First-principles data

compound, space group, functional, density of electronic states g(E) within roughly 0.2 eV on either side of the Fermi level [states/eV per atom], average band velocity magnitude at EF [10⁵ m/s]
AlB2-type YB2, P6/mmm, WC, 0.330, 6.007